Formula; Space group; System; Functional; Work function [eV]
InBi2Se4; #166; ultrathin sheet, 2 layers; v2-sregTM; 4.85
VCo4Al5; #123; (110) facet, 4.0 Å film; PBEsol; 4.67
K2PtSb2; #63; (100) facet, 10.3 Å film; PBEsol; 3.25
MgAlB4; #191; (11-20) facet, 9.1 Å film; TASK; 4.30
Hf2Mo3Ge4; #14; (010) facet, 10.2 Å film; r2SCAN; 3.85
NpRu2Si2; #139; (100) facet, 8.2 Å film; r2SCAN; 4.38
W6Ni7; #166; (10-11) facet, 4.0 Å film; HSE06; 4.57
Ir5RhAl6; #65; (010) facet, 6.3 Å film; PBEsol; 5.06
TiAuZn2; #216; (110) facet, 6.6 Å film; BEEF-vdW; 4.56
Ca3YZr2N6; C2/m; (010) surface, 5.0 Å film; LDA; 3.45
Y2Ge3; #71; (001) facet, 8.3 Å film; optB88-vdW; 1.68
NbWMo; #12; (100) facet, 7.8 Å film; PBEsol; 4.06